DFT results

B2 adsorbed on the Rh (211) facet / rev-vdW-DF2 / net Bader charge of the adsorbate: 0.26 e / adsorption-induced work function change at a coverage of one adsorbate per 1.07 nm²: 0.10 eV / upper end of the adsorbate's harmonic vibrational spectrum: 578 cm-1
MoCl₅ adsorbed on Ru(0001)-(2×2)-O with 0.25 ML O in hcp hollows, not dissociated, surface concentration 0.99E14 cm-2 / r2SCAN+rVV10 (remark: at best metastable, as a reacted form is lower in r2SCAN+rVV10) / net Bader charge of the adsorbate: -0.63 e / work function change upon adsorption: 1.09 eV / magnitude of the net Hirshfeld spin moment on the adsorbate: 1.81 μ_B
ClF₃/(2×2)-O/Ir(111) with a quarter monolayer of fcc-site O, not dissociated, surface concentration 0.98E14 cm-2 / r2SCAN+rVV10 (remark: partly dissociated, with a bond stretched by over 18%; at best metastable, as a reacted form is lower in r2SCAN+rVV10) / net Bader charge of the adsorbate: -0.21 e / work function change upon adsorption: 0.21 eV
SF4 adsorbed on hydroxylated anatase TiO2(001), with 4.7 terminal OH per nm², coverage 0.78 per nm², intact / r2SCAN+rVV10 (remark: the real surface's reconstruction is left out; at best metastable, as a reacted form is lower in r2SCAN+rVV10) / net Bader charge of the adsorbate: -0.07 e / vacuum level shift upon adsorption: 0.16 eV
CCC adsorbed on Ni/Si-terminated NiSi(111) / rev-vdW-DF2 / net Bader charge of the adsorbate: -3.10 e / adsorption-induced work function change at a coverage of one adsorbate per 1.16 nm²: 0.02 eV / upper end of the adsorbate's harmonic vibrational spectrum: 1223 cm-1
Mo((CH3)3CN)2(N(CH3)2)2 adsorbed on Mo(110) precovered with 14.3 Zn per nm², 1.75 nm² cell / rev-vdW-DF2 / net Bader charge of the adsorbate: -0.33 e / adsorption-induced work function change: -1.18 eV / upper end of the adsorbate's harmonic vibrational spectrum: 3037 cm-1
F₂ adsorbed on non-crystalline SiO₂ after drying, with strained, exposed Si atoms and 1.4 free OH per square nanometre, not dissociated, surface concentration 0.69E14 cm-2 / r2SCAN+rVV10 (remark: one small patch, and a learned potential made the glass; the surface is metastable, as it has a lower form; at best metastable, as a reacted form is lower in r2SCAN+rVV10) / net Bader charge of the adsorbate: -0.04 e / vacuum level shift upon adsorption: 0.03 eV
CH₃CH on Al/Ni-terminated NiAl(110) / rev-vdW-DF2 / net Bader charge of the adsorbate: -0.88 e / adsorption-induced work function change at a coverage of one adsorbate per 0.94 nm²: -0.31 eV / upper end of the adsorbate's harmonic vibrational spectrum: 2985 cm-1
CHF3 adsorbed on β-Si3N4(0001) with 6.0 NH2 and 6.0 NH per nm², coverage 0.67 per nm², intact / r2SCAN+rVV10 / net Bader charge of the adsorbate: -0.04 e / vacuum level shift upon adsorption: 0.38 eV
octafluorocyclobutane adsorbed on Si(110), with one H on each top Si atom, coverage 0.80 per nm², intact / r2SCAN+rVV10 / net Bader charge of the adsorbate: -0.04 e / vacuum level shift upon adsorption: -0.03 eV
NH on hydroxylated monoclinic HfO₂(-111) with 2.3 terminal and 2.3 bridging OH per nm², not dissociated, surface concentration 0.76E14 cm-2 / r2SCAN+rVV10 / net Bader charge of the adsorbate: -0.38 e / vacuum level shift upon adsorption: -0.32 eV / magnitude of the net Hirshfeld spin moment on the adsorbate: 0.00 μ_B
adsorption of HfF₄ on Ta-terminated θ-TaN(0001) (bare), not dissociated, surface concentration 1.12E14 cm-2 / r2SCAN+rVV10 (remark: the surface is metastable, as it has a lower form; at best metastable, as a reacted form is lower in r2SCAN+rVV10) / net Bader charge of the adsorbate: -0.87 e / work function change upon adsorption: -0.09 eV
Co(CH₃NC(CH₃)NCH₂) adspecies on (0001)-oriented Co / rev-vdW-DF2 / net Bader charge of the adsorbate: -0.35 e / adsorption-induced work function change at a coverage of one adsorbate per 0.85 nm²: -1.60 eV / upper end of the adsorbate's harmonic vibrational spectrum: 3058 cm-1
RuO₄ on NH-covered TiN(111) (θ = 1 ML NH, next-layer N sites), not dissociated, surface concentration 1.08E14 cm-2 / r2SCAN+rVV10 (remark: an idealized termination; a bond of the surface opens) / net Bader charge of the adsorbate: -1.42 e / work function change upon adsorption: 2.39 eV
SiH2(NEt2)2 adsorbed on hydroxylated α-Al2O3(0001), with 15.3 bridging OH per nm², coverage 0.73 per nm², intact / r2SCAN+rVV10 / net Bader charge of the adsorbate: 0.00 e / vacuum level shift upon adsorption: 0.31 eV